[r²SCAN + Landauer transport] Ti at the Σ5 (310)[001] symmetric tilt grain boundary of Ir (fcc), substitutional at Ir site, 4.28 solute atoms/nm² (remark: this method missed its lab check on pure metals' clean boundaries; may not be converged): increase in resistance-area product over the clean boundary = 0.182 fΩ m², resistance–area product (RA) = 0.971 fΩ m², mean electron reflection probability = 66.5 %, Landauer conductance per unit area = 0.6848 ×10¹⁵ S/m²
[r²SCAN + Landauer transport] interstitial C at the asymmetric 70° grain boundary (10 -6 -4 1)/(8 -6 -2 -9) in hcp Ru, site ranked 69 of 94 from the most stable by a learned potential, 0.99 solute atoms per nm² (remark: this method missed its lab check on pure metals' clean boundaries): increase in resistance-area product over the clean boundary = 0.030 fΩ m², resistance–area product (RA) = 0.790 fΩ m², R̄ (incident from (10 -6 -4 1) grain) = 52.6 %, R̄ (incident from (8 -6 -2 -9) grain) = 58.3 %, Landauer conductance per unit area = 0.7024 ×10¹⁵ S/m²
[r²SCAN + Landauer transport] RuAl (CsCl structure) Σ3 (112)[1-10] STGB containing interstitial C, GB solute coverage = 2.29 atoms nm⁻² (remark: this method missed its lab check on pure metals' clean boundaries): increase in resistance-area product over the clean boundary = 0.189 fΩ m², resistance–area product (RA) = 0.844 fΩ m², mean electron reflection probability = 53.6 %, Landauer conductance per unit area = 0.6347 ×10¹⁵ S/m²
[PBEsol + Landauer transport] Co at the symmetric Σ9 (221)[1-10] tilt GB in Cu (fcc), substitutional at Cu site, 1.3 solute atoms/nm² (remark: the same calculation in r2SCAN missed its lab check on pure metals' clean boundaries; the solute hardly binds there; the solute's site lies off the boundary plane; what a magnetic solute adds depends strongly on the functional; may not be converged): increase in resistance-area product over the clean boundary = 0.119 fΩ m², resistance–area product (RA) = 0.364 fΩ m², mean electron reflection probability = 29.3 %, Landauer conductance per unit area = 0.8052 ×10¹⁵ S/m²
[LAK + Landauer transport] W at the Σ5 (210)[001] symmetric tilt grain boundary of Rh (fcc), substitutional at Rh site, 1.24 solute atoms/nm² (remark: the same calculation in r2SCAN missed its lab check on pure metals' clean boundaries; may not be converged): increase in resistance-area product over the clean boundary = 0.054 fΩ m², resistance–area product (RA) = 0.355 fΩ m², mean electron reflection probability = 45.8 %, Landauer conductance per unit area = 1.287 ×10¹⁵ S/m²
[LAK + Landauer transport] Ta substituting for Co at the Σ11 (113)[1-10] symmetric tilt grain boundary in fluorite CoSi2, GB solute coverage = 2.13 atoms nm⁻² (remark: the same calculation in r2SCAN missed its lab check on pure metals' clean boundaries; may not be converged): increase in resistance-area product over the clean boundary = 0.56 fΩ m², resistance–area product (RA) = 2.63 fΩ m², mean electron reflection probability = 67.6 %, Landauer conductance per unit area = 0.2575 ×10¹⁵ S/m²
[r²SCAN + Landauer transport] sulfur at a Σ19 [1-10](116) symmetrical tilt grain boundary in body-centered cubic molybdenum, interstitial solute, areal density 3.27 nm⁻² (remark: this method missed its lab check on pure metals' clean boundaries; the solute changed the boundary's structure; may not be converged): increase in resistance-area product over the clean boundary = 0.33 fΩ m², resistance–area product (RA) = 1.18 fΩ m², mean electron reflection probability = 59.4 %, Landauer conductance per unit area = 0.5030 ×10¹⁵ S/m²
[PBEsol + Landauer transport] C11b MoSi2 bicrystal with Si-for-Mo substitution at its (112)[1-10] symmetric tilt boundary, GB solute coverage = 2.44 atoms nm⁻² (remark: the same calculation in r2SCAN missed its lab check on pure metals' clean boundaries; may not be converged; sensitive to the cell, as the crystal has few channels): increase in resistance-area product over the clean boundary = -2.6 fΩ m², resistance–area product (RA) = 11.1 fΩ m², mean electron reflection probability = 61.6 %, Landauer conductance per unit area = 0.05543 ×10¹⁵ S/m²
[r²SCAN + Landauer transport] Mg replacing Ti at the (011) twin boundary of C54-type TiSi2, 0.88 at./nm² of solute, a < b < c (remark: this method missed its lab check on pure metals' clean boundaries; may not be converged): increase in resistance-area product over the clean boundary = 0.328 fΩ m², resistance–area product (RA) = 1.15 fΩ m², mean electron reflection probability = 41.4 %, Landauer conductance per unit area = 0.3585 ×10¹⁵ S/m²
[r²SCAN + Landauer transport] N_i at the Σ5(210)[001] STGB in L1_2 Al3Sc, GB solute coverage = 2.68 atoms nm⁻² (remark: this method missed its lab check on pure metals' clean boundaries; may not be converged): increase in resistance-area product over the clean boundary = 0.22 fΩ m², resistance–area product (RA) = 1.76 fΩ m², mean electron reflection probability = 50.3 %, Landauer conductance per unit area = 0.2863 ×10¹⁵ S/m²
[LAK + Landauer transport] Cl at the asymmetric 31° grain boundary (-5 -3 4)/(-3 2 1) in θ-CuAl2, lowest-energy solute arrangement identified, 3.63 per nm² (remark: the same calculation in r2SCAN missed its lab check on pure metals' clean boundaries; the solute changed the boundary's structure): increase in resistance-area product over the clean boundary = 0.665 fΩ m², resistance–area product (RA) = 1.70 fΩ m², R̄ (incident from (-5 -3 4) grain) = 61.8 %, R̄ (incident from (-3 2 1) grain) = 60.6 %, Landauer conductance per unit area = 0.3603 ×10¹⁵ S/m²
[LAK + Landauer transport] B at the Σ9 (114)[1-10] symmetric tilt grain boundary in bcc W, interstitial solute, areal density 4.69 nm⁻² (remark: the same calculation in r2SCAN missed its lab check on pure metals' clean boundaries; the functionals differ widely on the added resistance; may not be converged): increase in resistance-area product over the clean boundary = 0.21 fΩ m², resistance–area product (RA) = 1.75 fΩ m², mean electron reflection probability = 57.3 %, Landauer conductance per unit area = 0.3266 ×10¹⁵ S/m²
[LAK + Landauer transport] Ni-site Al at a CsCl-type NiAl asymmetrical GB (Σ75, (3 -4 0)/(2 -11 10), 52.2°), most favorable arrangement found at an antisite density of 1.63 nm⁻² (remark: the same calculation in r2SCAN missed its lab check on pure metals' clean boundaries; includes any change in the boundary's own structure; a lower structure may exist; may not be converged): increase in resistance-area product over the clean boundary = -0.010 fΩ m²